A Ba vacancy in Ba2Mg3F10 (barium magnesium fluoride) [C2/m, #12] (on the 4i (0.11, 0, 0.72) site) was studied in r2SCAN with HSE06 band edges (remark: further charges may be stable), where its no. of unpaired electrons for defect charge -1 equals 1 and its no. of unpaired electrons for defect charge -2 equals 0.00.

The (001) facet of CuAl2AsSe2 [I-4m2, #119] (top layer a half layer of Cu, then Se, from the bulk band edges) was studied in r2SCAN, where its electron affinity χ equals 3.68 eV.

S substituting for As complexed with S substituting for As in zinc-blende gallium(III) arsenide was studied in HSE06, where its binding energy of the complex (positive = bound) for (S_As–S_As)[+2] from S_As[+1] + S_As[+1] equals -0.28 eV.

Within HSE06 on a learned potential's paths, Na vacancy (V_Na) diffusion in Na2MgAlF7 weberite (ion charge: 1, path: the easiest) is found to have a barrier height for migration of 0.36 eV.

N substituting for S in Cu2AlBS4 [I-4, #82] (growth conditions giving the lowest defect formation energy) was studied in r2SCAN with HSE06 band edges (remark: further charges may be stable), where its formation energy with the Fermi level at midgap equals 2.33 eV.

Within HSE06, germanium phosphide [R-3m, #166] is found to have a theoretical energy band gap of an isolated layer of 2.07 eV.

The (10-10) facet of Nd3FeGaSe7 (neodymium iron gallium selenide) [P63, #173] (top layer a half layer of Fe, then Se, Se, Se, Nd, Nd, Se, GaSe, Nd, Se, Se, Se, Se, Nd, GaSe, Se, Nd, Nd, Se, Se, Se, 2 Fe and Se) was studied in r2SCAN (remark: 4f moments left out), where its on-site magnetic moment μ of the outermost Fe atoms equals 3.16 μ_B.

Within HSE06, a calcium divacancy in cubic calcium fluoride (remark: the host may rearrange around v_Ca–v_Ca(-2); v_Ca–v_Ca(-3) may not be converged) is found to have a (-2/-3) charge transition level above the VBM of 3.54 eV and a (-2/-3) charge transition level below the CBM of 5.92 eV.

N substituting for Se in RuAsSe [P21, #4] (Wyckoff position 2a (0.16, 0.37, 0.57)) was studied in HSE06, where its (+1/0) charge transition level above the VBM equals 0.38 eV, its donor ionization energy (+1/0) equals 1.31 eV, its acceptor ionization energy (0/-1) equals 0.53 eV and its (0/-1) charge transition level below the CBM equals 1.16 eV.

The (001) surface of La2Pd4Pt2B [I4/mmm] (ending in La2Pt2 over Pd4B and, on the other side, ending in Pd4B over La2Pt2) was studied in r2SCAN, where its avg. surface energy γ_s equals 1.22 J m⁻² and its isotropic part of the mean tensile surface stress equals 3.0 N/m.

A S vacancy in Y3CuGeS7 [P63, #173] (6c lattice site at (0.1, 0.58, 0.26) in reduced coordinates) was studied in HSE06 (remark: further charges may be stable), where its (+2/0) charge transition level above the VBM equals 0.85 eV and its (+2/0) charge transition level below the CBM equals 2.01 eV.

Within HSE06, the (110) facet of CaVO3 (calcium vanadium oxide) [P-1, #2] (top layer O, then O and Ca, from the bulk band edges) is found to have an ionization energy of 5.09 eV.